First-principles data

a single Bi adatom on bare α-Al2O3(0001); transition-state theory on rev-vdW-DF2 with r2SCAN+rVV10's prefactor (remark: the same calculation in r2SCAN+rVV10 missed its lab check on barriers); hopping rate per path in the easiest direction at 25 °C 420000 s⁻¹; hopping rate per path in the easiest direction at 100 °C 8.1e+06 s⁻¹; hopping rate per path in the easiest direction at 250 °C 2.4e+08 s⁻¹; hopping rate per path in the easiest direction at 400 °C 1.6e+09 s⁻¹
single adatom of Co on Ta(110) with one quarter of its top-layer sites taken by Sb; transition-state theory on r2SCAN+rVV10 (remark: not checked against measurements; the adatom is metastable, as it's lower once it enters or rearranges the surface; the adatom is partly embedded, or the surface buckles under it; functionals disagree on its spin; the added element's arrangement is assumed); hopping rate per path in the easiest direction at 25 °C 0.22 s⁻¹; hopping rate per path in the easiest direction at 100 °C 100 s⁻¹; hopping rate per path in the easiest direction at 250 °C 120000 s⁻¹; hopping rate per path in the easiest direction at 400 °C 5.8e+06 s⁻¹
single adsorbed tungsten atom on (111)-oriented silver strained 1.5% in biaxial tension; transition-state theory on PBEsol with r2SCAN+rVV10's prefactor (remark: not checked against measurements; only a scale, as the barrier is under 3 kT); hopping rate per path in the easiest direction at 25 °C 3.4e+11 s⁻¹; hopping rate per path in the easiest direction at 100 °C 4.2e+11 s⁻¹; hopping rate per path in the easiest direction at 250 °C 5.5e+11 s⁻¹; hopping rate per path in the easiest direction at 400 °C 6.4e+11 s⁻¹
N adatom on Rh(100); transition-state theory on PBEsol with r2SCAN+rVV10's prefactor (remark: the same calculation in r2SCAN+rVV10 missed its lab check on barriers); hopping rate per path in the easiest direction at 25 °C 4.4 s⁻¹; hopping rate per path in the easiest direction at 100 °C 1100 s⁻¹; hopping rate per path in the easiest direction at 250 °C 610000 s⁻¹; hopping rate per path in the easiest direction at 400 °C 2e+07 s⁻¹
a single Ni adatom on monolayer WS2 under 1.5% of biaxial tension; transition-state theory on rev-vdW-DF2 with r2SCAN+rVV10's prefactor (remark: the same calculation in r2SCAN+rVV10 missed its lab check on barriers); hopping rate per path in the easiest direction at 25 °C 0.026 s⁻¹; hopping rate per path in the easiest direction at 100 °C 19 s⁻¹; hopping rate per path in the easiest direction at 250 °C 37000 s⁻¹; hopping rate per path in the easiest direction at 400 °C 2.4e+06 s⁻¹
Ge adatom on Cu(100); transition-state theory on r2SCAN+rVV10 (remark: this method missed its lab check on barriers); hopping rate per path in the easiest direction at 25 °C 1.1 s⁻¹; hopping rate per path in the easiest direction at 100 °C 370 s⁻¹; hopping rate per path in the easiest direction at 250 °C 270000 s⁻¹; hopping rate per path in the easiest direction at 400 °C 1.1e+07 s⁻¹
a single Ni adatom on Si(100)-(2×1), with one OH and one H on each dimer, and every OH on the same side of the row; transition-state theory on HSE06//r2SCAN+rVV10 with r2SCAN+rVV10's prefactor (remark: the same calculation in r2SCAN+rVV10 missed its lab check on barriers; it lies within the top layers, so is no ordinary adatom; the saddle lies beneath the surface); hopping rate per path in the easiest direction at 25 °C 2.6 s⁻¹; hopping rate per path in the easiest direction at 100 °C 750 s⁻¹; hopping rate per path in the easiest direction at 250 °C 470000 s⁻¹; hopping rate per path in the easiest direction at 400 °C 1.7e+07 s⁻¹
Rh adatom on Pd(100); transition-state theory on r2SCAN+rVV10 with PBEsol's prefactor (remark: this method missed its lab check on barriers; the slab's magnetism may be an artefact); hopping rate per path in the easiest direction at 25 °C 1.3e-05 s⁻¹; hopping rate per path in the easiest direction at 100 °C 0.040 s⁻¹; hopping rate per path in the easiest direction at 250 °C 390 s⁻¹; hopping rate per path in the easiest direction at 400 °C 63000 s⁻¹
individual chlorine adatom on the surface of monolayer 1T-SnS2; transition-state theory on PBEsol (remark: the same calculation in r2SCAN+rVV10 missed its lab check on barriers; the prefactor is assumed, and may be tenfold off); hopping rate per path in the easiest direction at 25 °C 9.9e+06 s⁻¹; hopping rate per path in the easiest direction at 100 °C 1.8e+08 s⁻¹; hopping rate per path in the easiest direction at 250 °C 5.4e+09 s⁻¹; hopping rate per path in the easiest direction at 400 °C 3.8e+10 s⁻¹
single Cl atom adsorbed on clean ZrN(100); transition-state theory on r2SCAN+rVV10 (remark: this method missed its lab check on barriers; the program warned about an electronic state); hopping rate per path in the easiest direction at 25 °C 9.2e+08 s⁻¹; hopping rate per path in the easiest direction at 100 °C 4e+09 s⁻¹; hopping rate per path in the easiest direction at 250 °C 2.2e+10 s⁻¹; hopping rate per path in the easiest direction at 400 °C 5.5e+10 s⁻¹
a single Fe adatom on Hf(0001); transition-state theory on r2SCAN+rVV10 with PBEsol's prefactor (remark: this method missed its lab check on barriers; the search for paths was incomplete; the adatom is metastable, as it's lower once it enters or rearranges the surface; functionals disagree on its spin; the slab's magnetism may be an artefact; only a scale, as the barrier is under 3 kT); hopping rate per path in the easiest direction at 100 °C 5.7e+11 s⁻¹; hopping rate per path in the easiest direction at 250 °C 1.2e+12 s⁻¹; hopping rate per path in the easiest direction at 400 °C 1.8e+12 s⁻¹
a single In adatom on bare AlN(10-10); transition-state theory on r2SCAN+rVV10 (remark: this method missed its lab check on barriers; only a scale, as the barrier is under 3 kT); hopping rate per path in the easiest direction at 250 °C 1.3e+11 s⁻¹; hopping rate per path in the easiest direction at 400 °C 2.2e+11 s⁻¹
Co adatom on Zn(0001); transition-state theory on r2SCAN+rVV10 (remark: this method missed its lab check on barriers; the adatom is metastable, as it's lower once it enters or rearranges the surface; functionals disagree on its spin; only a scale, as the barrier is under 3 kT); hopping rate per path in the easiest direction at 25 °C 3.5e+11 s⁻¹; hopping rate per path in the easiest direction at 100 °C 5.5e+11 s⁻¹; hopping rate per path in the easiest direction at 250 °C 9.1e+11 s⁻¹; hopping rate per path in the easiest direction at 400 °C 1.2e+12 s⁻¹
Pb adatom on Pt(100); transition-state theory on RPBE with r2SCAN+rVV10's prefactor (remark: the same calculation in r2SCAN+rVV10 missed its lab check on barriers); hopping rate per path in the easiest direction at 25 °C 1500 s⁻¹; hopping rate per path in the easiest direction at 100 °C 97000 s⁻¹; hopping rate per path in the easiest direction at 250 °C 1.1e+07 s⁻¹; hopping rate per path in the easiest direction at 400 °C 1.6e+08 s⁻¹
Os_1 on monolayer MoTe2; transition-state theory on HSE06//r2SCAN+rVV10 with r2SCAN+rVV10's prefactor (remark: the same calculation in r2SCAN+rVV10 missed its lab check on barriers; the adatom is metastable, as it's lower once it enters or rearranges the surface); hopping rate per path in the easiest direction at 25 °C 1.3e-10 s⁻¹; hopping rate per path in the easiest direction at 100 °C 4.7e-06 s⁻¹; hopping rate per path in the easiest direction at 250 °C 0.76 s⁻¹; hopping rate per path in the easiest direction at 400 °C 590 s⁻¹
single adsorbed titanium atom on (111)-oriented iridium strained 3% in biaxial tension; transition-state theory on r2SCAN+rVV10 (remark: not checked against measurements; the program warned about an electronic state); hopping rate per path in the easiest direction at 25 °C 65000 s⁻¹; hopping rate per path in the easiest direction at 100 °C 2.3e+06 s⁻¹; hopping rate per path in the easiest direction at 250 °C 1.4e+08 s⁻¹; hopping rate per path in the easiest direction at 400 °C 1.3e+09 s⁻¹